Computed values

compound	symmetry	method	electronic contribution to the dielectric constant from r2SCAN
cesium lanthanum magnesium telluride CsLaMgTe3	Cmcm	DFT (r2SCAN)	5.30